Calculated properties

crystal, symmetry, functional, formation enthalpy [eV/atom]
Ca2Zn2Ge3, Cmcm, DFT-r2SCAN, -0.47
Ca2MgPd5Zn2, P4/mbm, DFT-r2SCAN, -0.65
C2H10Cl2N2O, P2_1/c, r2SCAN+rVV10, -0.47
BaCu5Si2, Immm, DFT-r2SCAN, -0.14
Y2NbPd9, P4/mmm, DFT-r2SCAN, -0.74
La4IrSe3, Cmmm, r2SCAN+rVV10, -1.88
HgWCl4, P-1, r2SCAN+U+rVV10, -0.93
Cs3Pr2SmSe6, C2/m, r2SCAN+rVV10, -2.03